Simulation summary

crystal; space group; system; method; remark; result; experiment
cubic TiS2; -; -; HSE06; -; computed bandgap energy 0.25 eV; TiS2 (P-3m1): band gap = 0.2 eV (approximate, degenerate semiconductor)
two-layer pseudowollastonite (CaSiO3); C2/c; (10-1) surface; r2SCAN; -; VBM depth below vacuum 7.08 eV; -
luzonite Ga3AlAs4; P-43m; Si on Ga's site; a hydrogen-like model (on r2SCAN's band mass); a hydrogen-like estimate; "donor level below the CBM 0.01 eV; ionisation energy of the defect's deepest level with respect to the closer band edge 0.01 eV"; -
Ni4 Pt1; Imma; -; r2SCAN; -; volume 11.7 Å3/atom; -
Cu1 Ga1 Se4 Zn2; I-4; -; HSE06; -; volume 22.6 Å3/atom; -
Co1 Ir1(10-11) slab; P-6m2; -; r2SCAN; -; γ_surf 2.59 J/m2; -
N2 Na1 Ta1; R-3m; -; DD-RSH-CAM with spin-orbit coupling; -; computed DD-RSH-CAM minimum direct gap minus fundamental gap 0.67 eV; -
Sr5Pt2Zn5; C2/m; neutral Zn vacancy; r2SCAN; -; change in total supercell magnetisation on introducing a vacancy 0.00 μ_B; -